Simulation summary

crystal  space group  experiment  theory  result
CdGa2SnAs4  I-4  -  r²SCAN  shear modulus μ 35 GPa; Young's modulus of elasticity 89 GPa
Mn7Si3O14  P2_1  -  r2SCAN+U  shear modulus μ 51 GPa; Young's modulus of elasticity 134 GPa
Lu2Co2P2N  C2/m  -  r²SCAN  shear modulus μ 79 GPa; Young's modulus of elasticity 199 GPa
Tl2SnAs2O6  P-3m1  -  r2SCAN+rVV10  shear modulus μ 20 GPa; Young's modulus of elasticity 54 GPa
MgAlCrS4  Imma  -  r2SCAN+rVV10  shear modulus μ 38 GPa; Young's modulus of elasticity 100 GPa
Sc5Sb2Se  Pnma  -  r2SCAN+rVV10  shear modulus μ 46 GPa; Young's modulus of elasticity 116 GPa
SmMn6Ge6  P6/mmm  -  r²SCAN  shear modulus μ 92 GPa; Young's modulus of elasticity 223 GPa
Pt2Mo-type MoNi2  Immm  -  r2SCAN+rVV10  shear modulus μ 106 GPa; Young's modulus of elasticity 281 GPa
NaSc4S5  R-3m  -  r²SCAN  shear modulus μ 49 GPa; Young's modulus of elasticity 122 GPa
Rb2MnF8  Pnma  -  r2SCAN+rVV10  shear modulus μ 11 GPa; Young's modulus of elasticity 29 GPa
monoclinic zirconium dioxide  P2_1/c  shear modulus 97 GPa (baddeleyite), Young's modulus 250 GPa (monoclinic)  r²SCAN  shear modulus μ 92 GPa; Young's modulus of elasticity 236 GPa
Sm2CoGa8  P4/mmm  -  GGA-PBEsol  shear modulus μ 55 GPa; Young's modulus of elasticity 136 GPa
TlHfF5  P2_1/c  -  r²SCAN  shear modulus μ 18 GPa; Young's modulus of elasticity 49 GPa
Co3Be5  Im-3m  -  r²SCAN  shear modulus μ 139 GPa; Young's modulus of elasticity 337 GPa
Sr6Ge5N2  Pmmn  -  r²SCAN  shear modulus μ 34 GPa; Young's modulus of elasticity 83 GPa
Mn3FeAl4  P4/mmm  -  r²SCAN  shear modulus μ 69 GPa; Young's modulus of elasticity 170 GPa
Fe3NiSi  P2_13  -  r²SCAN  shear modulus μ 83 GPa; Young's modulus of elasticity 217 GPa
SrGa2Te4  Cccm  -  r²SCAN  shear modulus μ 16 GPa; Young's modulus of elasticity 40 GPa
Ti4Ta2C5  C2/m  -  r²SCAN  shear modulus μ 170 GPa; Young's modulus of elasticity 410 GPa
TbCu2In  Fm-3m  -  r²SCAN  shear modulus μ 44 GPa; Young's modulus of elasticity 115 GPa
YNiGa  Pnma  -  r²SCAN  shear modulus μ 31 GPa; Young's modulus of elasticity 83 GPa
Lu2Ir  Pnma  -  r2SCAN+rVV10  shear modulus μ 17 GPa; Young's modulus of elasticity 48 GPa
Al10Si2O19  Pm  -  r²SCAN  shear modulus μ 69 GPa; Young's modulus of elasticity 176 GPa
Ni7SnP2  I4/mmm  -  r²SCAN  shear modulus μ 69 GPa
Ba3Sn2  R-3  -  r²SCAN  shear modulus μ 11 GPa; Young's modulus of elasticity 27 GPa
Ca2FeReO6  P21/c  -  r²SCAN  shear modulus μ 74 GPa; Young's modulus of elasticity 195 GPa
4M-yttrium fluoroselenide  -  -  r2SCAN+rVV10  shear modulus μ 30 GPa; Young's modulus of elasticity 80 GPa
Er2B4C  Immm  -  r²SCAN  shear modulus μ 139 GPa; Young's modulus of elasticity 329 GPa
GaAlSe3  Cc  -  r2SCAN+rVV10  shear modulus μ 25 GPa; Young's modulus of elasticity 61 GPa
PrNi2Ga3  Cmcm  -  r²SCAN  shear modulus μ 56 GPa; Young's modulus of elasticity 144 GPa
Rh7Te10  P-1  -  r2SCAN+rVV10  shear modulus μ 39 GPa; Young's modulus of elasticity 102 GPa
LiNiNbO4  P4_322  -  r2SCAN+U  shear modulus μ 53 GPa; Young's modulus of elasticity 138 GPa